## Ti (space group P6₃/mmc), diffusion of the Zn_Ti-V_Ti complex, hcp
DFT (r2SCAN) results
migration energy for two-dimensional diffusion in the (0 0 1) plane: 0.85 eV
maximum E_saddle among steps that move the dopant: 0.85 eV
3D migration energy Em (upper bound): 1.07 eV
diffusion activation energy Q: 3.14 eV
E_f^vac: 2.34 eV
binding energy of the solute-vacancy pair (positive when bound): 0.06 eV

## (100) In₆IrSr surface (space group Pmma), half a plane of In termination above In
DFT (r2SCAN) results
work function Φ: 4.02 eV